Calculated properties

formula	system	functional	average distance between the defect N atom and 2 neighboring O atoms [angstrom]	total spin magnetic moment [Bohr magnetons]
m-zirconium dioxide	gallium–nitrogen complex (Ga(Zr)–N(O)), q = +2, 3-coordinate O site, point group C1	r2SCAN meta-GGA	1.432	0